First-principles data

With transition-state theory on HSE06-D3(BJ)//r2SCAN+rVV10, we obtain for the reaction N-H* + Hf(OiPr)4 → N-Hf(OiPr)3* + iPrOH (Hf(OiPr)4 = tetraisopropoxohafnium) at a full inhibitor layer of acetylacetone (enol) (bound by Hacac + NH2* → C5H7O2* + NH3; 3.4 per nm²) on amorphous Si<sub>3</sub>N<sub>4</sub> with surface densities of 4.3 NH<sub>2</sub> and 4.3 NH per nm² (1.16 nm² supercell, gas pressure 10 Pa) (remark: not checked against measurements; crowded by its periodic images; from a constrained structure, not a true saddle; its edge-sharing tetrahedra may be unusually reactive; one patch of a glass that a learned potential made; the final products' energy is unknown; the slab has a lower form; with estimated vibrations) a log10 of the net rate per site in s⁻¹, ignoring competing reactions (150 °C) of -59.2, a log10 of the net rate per site in s⁻¹, ignoring competing reactions (250 °C) of -49.1 and a log10 of the net rate per site in s⁻¹, ignoring competing reactions (350 °C) of -42.2.
With r2SCAN+rVV10, we obtain for a free-standing (101) slab of polar orthorhombic (Pca21) HfO<sub>2</sub> with 8 cation layers (polar axis [001], 3 added O (peroxo) per side per 36 Å² cell) (remark: not checked against measurements; it may have no barrier to the lower form; only metastable) a polar displacement in the film's middle as a share of the bulk's (along the bulk's direction) of 58 %, a polar displacement of the cations relative to the anions in the film's middle (in-plane magnitude) of 0.165 Å and a polar displacement of the cations relative to the anions in the film's middle (toward the positive face) of 0.070 Å.